1. low-density a-InGaZnO4 (ρ = 5.24 g/cm³), In atom (neighbours O at 2.03, 2.16, 2.21 and 2.24 Å; nearest metal In at 3.03 Å; 2.46 Å from the defect) at an O vacancy (charge +1; the missing O was bonded to 2 In and 2 Zn; nearest metals In at 2.2 Å, Zn at 2.4 Å, In at 2.5 Å, Zn at 2.6 Å and Ga at 3.7 Å): HSE06 on r²SCAN geometries (remark: a learned potential made the glass; this form is never the stable one in HSE06) s-orbital spin population in the atom's PAW sphere 0.066 electrons, α minus β p-electron population in the atom's PAW sphere 0.035 electrons, net spin of d character in the atom's projector augmented-wave sphere 0.008 electrons